crystal; symmetry; case; theory; result
monoclinic Al2Ge2O7; No. 12; -; PBEsol; bulk modulus B_0 173 GPa
tetragonal MgN2Zr; No. 141; -2% (001) biaxial strain; PBEsol; "energy difference ΔE with respect to the unstrained lattice 13.54 meV per atom; mean in-plane normal stress in the tension-positive convention -9.886 GPa"
tetragonal Cl4Fr2I2Mn; No. 139; +1% (001) biaxial strain; PBEsol; lowest optical phonon frequency at Γ (imaginary shown as negative) 31.33 cm^-1
Rb2HfFBr5; I4mm; -; r2SCAN; volume per atom 33.4 Å³/atom
rhombohedral Mg4Se5Zn; No. 160; -; LDA; calculated band gap 1.74 eV
CoPtSe4; P2/m; -3% uniaxial strain along [010]; r2SCAN+rVV10; "average DOS within approximately ±0.2 eV of the Fermi level 0.325 states/eV per atom; energy difference ΔE with respect to the unstrained lattice 7.379 meV per atom; σ (uniaxial, tension positive) -3.882 GPa"
C15 Laves phase BaPd2; No. 227; -; r2SCAN; formation energy from the elements -0.66 eV per atom
MgAgIn; F-43m; -; LDA; volume per atom 21.5 Å³/atom